Calculated properties

Q: What does MACE-MPA-0+D3(BJ) (machine-learned potential) give for magnesium cadmium zinc telluride (MgCdZn3Te5) in R3m?
A: The elastic constant C44 is 12.81 GPa.

Q: What does MACE-MPA-0 (machine-learned potential) give for tantalum aluminum carbide (Ta4Al3C6) in P63/mmc?
A: The elastic constant C44 is 146.6 GPa, the Poisson's ratio (Hill average) is 0.270, the longitudinal speed of sound in a polycrystal is 6.829 km/s, the transverse speed of sound in a polycrystal is 3.832 km/s and the elastic Debye temperature is 566.9 K.

Q: What does DFT-LDA give for ordered Si0.5Ge0.5 in P-6m2?
A: The elastic constant C44 is 47.50 GPa, the Poisson's ratio (Hill average) is 0.225, the Vickers hardness (empirical estimate) is 8.702 GPa, the longitudinal speed of sound in a polycrystal is 6.322 km/s, the transverse speed of sound in a polycrystal is 3.768 km/s and the elastic Debye temperature is 453.0 K.

Q: What does Stillinger-Weber (force field) give for CdZn3S3Te in P3m1?
A: The elastic constant C44 is 30.30 GPa, the Poisson's ratio (Hill average) is 0.319, the longitudinal speed of sound in a polycrystal is 5.509 km/s, the transverse speed of sound in a polycrystal is 2.842 km/s and the elastic Debye temperature is 331.7 K.

Q: What does SevenNet-l3i5 (machine-learned potential) give for Hf2TiCN2 in P3m1?
A: The elastic constant C44 is 144.9 GPa.

Q: What does MACE-MPA-0 (machine-learned potential) give for Sc2BiO4Br in P4/mmm?
A: The elastic constant C44 is 7.94 GPa.

Task: estimate the PET-OMat-S (machine-learned potential) result for GeSi2C3 in I-4m2 (on the lattice of PbSi2C3).
Answer: elastic constant C44 148.9 GPa

Task: estimate the MACE-MPA-0 (machine-learned potential) result for Cu4Sn2SiGeO12 in R3.
Answer: elastic constant C44 45.25 GPa, Poisson's ratio (Hill average) 0.364, longitudinal speed of sound in a polycrystal 6.462 km/s, transverse speed of sound in a polycrystal 2.985 km/s and elastic Debye temperature 457.8 K

Q: What does PET-OMat-S (machine-learned potential) give for AuSnTeSe in R3m?
A: The elastic constant C44 is 12.44 GPa, the Poisson's ratio (Hill average) is 0.388, the longitudinal speed of sound in a polycrystal is 2.941 km/s, the transverse speed of sound in a polycrystal is 1.256 km/s and the elastic Debye temperature is 143.3 K.

Task: estimate the PET-OMAD-S (machine-learned potential) result for YGa5N6 in P-3m1.
Answer: elastic constant C44 94.60 GPa, Poisson's ratio (Hill average) 0.264, longitudinal speed of sound in a polycrystal 6.993 km/s, transverse speed of sound in a polycrystal 3.960 km/s and elastic Debye temperature 603.8 K

Task: estimate the PET-MAD-S 1.6 (machine-learned potential) result for B6AlP7 in R3m.
Answer: elastic constant C44 102.5 GPa, Poisson's ratio (Hill average) 0.189, Vickers hardness (empirical estimate) 17.83 GPa, longitudinal speed of sound in a polycrystal 10.33 km/s, transverse speed of sound in a polycrystal 6.396 km/s and elastic Debye temperature 900.3 K

Task: estimate the SevenNet-0 (machine-learned potential) result for indium gallium aluminum sulfide (In2GaAlS6) in R3.
Answer: elastic constant C44 9.53 GPa, Poisson's ratio (Hill average) 0.397, longitudinal speed of sound in a polycrystal 4.632 km/s, transverse speed of sound in a polycrystal 1.913 km/s and elastic Debye temperature 235.9 K